low-density a-InGaZnO$_{4}$ model with ρ = 5.53 g·cm⁻³, In atom (neighbours O at 2.16, 2.19, 2.21, 2.21, 2.23 and 2.32 Å; nearest metal Zn at 3.04 Å), defect-free, quenched sample 2 by LAK ΔSCF on r2SCAN geometries (remark: not checked against measurements; a learned potential made the glass) → core-level In 3d binding-energy shift (relative to its element's mean in the defect-free film) 0.17 eV
amorphous organosilicate dielectric (SiCOH) with a CH$_{2}$ bridge fraction of 0.25 (model composition Si$_{32}$C$_{16}$O$_{48}$H$_{32}$), reaction Si-C + HF → Si-F + H-C of one molecule with one Si-C bond, at one 1.85 Å bond picked for a low transition state, with the attacked Si bonded to 2 O and 2 C, and the leaving C to 2 H and 2 Si at angles of 107°, 108° and 120° to the bond, at the transition state by r2SCAN+rVV10 (remark: the glass is a bond-switching model) → imaginary wavenumber with the rest of the glass held still 373 cm-1, distance from the attacked Si to the leaving C 2.06 Å, distance from the attacked Si to the molecule's F 2.04 Å, distance from the molecule's F to the transferred H 1.31 Å, distance from the leaving C to the transferred H 1.23 Å
SiH$_{4}$ + F → SiH$_{3}$ + HF reaction with all species adsorbed on W(110) by rev-vdW-DF2 (remark: this method missed its lab check; probably too high; only an estimate, as no saddle converged) → activation barrier from the separately adsorbed reactants 1.28 eV
oxygen-vacancy–hydrogen complex near the interface of an amorphous Al$_{2}$O$_{3}$ film on amorphous In$_{3}$GaZn$_{2}$O$_{8}$, 0.4 Å into the amorphous In3GaZn2O8 from interface 1 by DFT-r2SCAN (remark: one site in one model; a lower structure may be missing; the passivant doesn't stay bonded at the defect; its depth differs with its charge; not checked against measurements) → binding energy (positive if bound) relative to interstitial H 5.3 Å into the amorphous In3GaZn2O8 (Fermi level at the VBM of amorphous In3GaZn2O8) -0.90 eV, binding energy (positive if bound) relative to interstitial H 5.3 Å into the amorphous In3GaZn2O8 (Fermi level at mid-gap of amorphous In3GaZn2O8) -0.90 eV, binding energy (positive if bound) relative to interstitial H 5.3 Å into the amorphous In3GaZn2O8 (Fermi level at the CBM of amorphous In3GaZn2O8) -0.90 eV
hydroxylated α-Al2O3(0001), with 15.3 bridging OH per nm², band of the O-H stretch of weakly hydrogen-bonded OH bonded to two Al (2 modes per cell) at the reacting site after the step O-H* + O-MoF5* → (O)2MoF4* + HF (earlier: MoF6 binds at O-H and loses F as HF), 1.4 nm² cell by rev-vdW-DF2 (remark: the product may have lower forms) → mean length of the stretching bonds 0.973 Å
the gas-phase reaction Sb(NHtBu)3 → Sb(NHtBu)2 + NHtBu by PBE0-D3(BJ) (remark: not checked against measurements) → bond dissociation enthalpy at 298 K 246.1 kJ/mol, reaction entropy at 298 K and 1 bar 206 J/(mol K)
Ru(0001), with a full layer of H in fcc hollows, O atom (in HO2; bonded to H and O, and to Ru of the surface) of reacted O2 (turned into HO2 (with H from the slab, on Ru)), coverage 0.99 per nm² by r2SCAN ΔSCF on r2SCAN+rVV10 geometries (remark: other products may be lower) → core-level O 1s binding energy (from the Fermi level, calibrated to one measured line) 532.22 eV
free-standing (112) slab of tetragonal (P42/nmc) HfO$_{2}$ with 6 cation layers, indexed on a 3.6 × 3.6 × 5.2 Å cell, bare, held to its symmetry by r2SCAN on r2SCAN+rVV10 geometries (remark: not checked against measurements) → energy of the crystal that it was cut from relative to the bulk monoclinic (P21/c) phase 147.5 meV per cation
GaN in P63mc, (11-20) surface, wurtzite structure, 19.1 Å slab, relaxed in the 1×1 cell, cut between atomic planes 1.59 Å apart, with Ga and N outermost on both sides, for the Ga atom 1.55 Å below the outermost atom by DFT-r2SCAN → outward displacement from the bulk site 0.05 Å, lateral displacement from the bulk site 0.02 Å, Bader charge 1.63 e, shortest Ga-N distance 1.919 Å
the gas-phase reaction ScCp2(NiPr2) → ScCp2 + NiPr2 by a collision-limit estimate on ωB97M(2)//PBE0-D3(BJ) (remark: not checked against measurements) → log10 of an upper bound on the high-pressure rate constant in s⁻¹ (200 °C) -13.0, log10 of an upper bound on the high-pressure rate constant in s⁻¹ (300 °C) -7.1, log10 of an upper bound on the high-pressure rate constant in s⁻¹ (400 °C) -2.9
α-AlF3(01-12) with one added AlF3 unit, reaction Al(acac)* + F* + Hacac(g) → Al(acac)2* + HF(g) at the added Al atom (originally bonded to 5 F), 1.92 nm² cell by RPBE//r2SCAN+rVV10 (remark: not checked against measurements; a state may be metastable) → reaction energy of the ligand's uptake -0.62 eV
β-Si3N4(0001) with 6.0 Si-H and 6.0 NH per nm², recoil ejection of H from the surface, kick along the outward normal to the H atom, which has 1 H-Si bond to the surface and is outermost, 1.50 nm² cell at 0 K, one trajectory after a recoil of 4.375 eV by r2SCAN molecular dynamics → rise of the H (at 1.94 fs) 0.53 Å, rise of the H (at 4.3 fs) 1.06 Å, rise of the H (at 7.55 fs) 1.57 Å, rise of the H (at 11.97 fs) 2.06 Å, rise of the H (at 17.65 fs) 2.53 Å
gas-phase dissociative ionization e⁻ + InH(OMe)2 → InH(OMe)⁺ + OCH3 + 2 e⁻ by ωB97M-V//ωB97X-D3(BJ) (remark: not checked against measurements) → thermochemical threshold energy at 0 K 10.06 eV
aqueous reaction Si(NHSiH$_{3}$)F$_{2}$-NHSiH$_{3}$ + HF + H$_{3}$O⁺ (Si–N cleavage, silicon nitride cluster model), 3 further explicit waters, etchant at 1 mol/L, its parts already together, associative path by LC-ωPBE-D3(BJ)/SMD//B3LYP-D4 (remark: this method missed its lab check) → Gibbs energy of the fifth transition state relative to the separated reactants (H transfer, 25 °C) -64.0 kJ/mol, Gibbs energy of the fifth intermediate relative to the separated reactants (adduct, 25 °C) -67.2 kJ/mol, Gibbs energy of the sixth transition state relative to the separated reactants (Si-N breaks, 25 °C) -15.4 kJ/mol, Gibbs energy of the product complex relative to the separated reactants (25 °C) -74.8 kJ/mol
silicon, V$_{\mathrm{Si}}$-H$_{\mathrm{i}}$ associate, charge -1, spin 1, about C3v symmetry, nucleus: Si with 3 Si at 2.34 to 2.37 Å, with the most spin, mean of 3 alike by DFT-HSE06 (remark: the ground state is unsure; the isotropic part lacks core polarization) → principal ²⁹Si hyperfine value (smallest in size) -208 MHz, principal ²⁹Si hyperfine value (middle in size) -209 MHz, principal ²⁹Si hyperfine value (largest in size) -264 MHz
the gas-phase reaction InEt3 + H2S → InEt2(SH) + C2H6 by r2SCAN-D4//PBE0-D3(BJ) (remark: not checked against measurements; the barrier from the reactants' complex may be much higher) → activation enthalpy at 298 K (one step, from separated reactants) 4.4 kJ/mol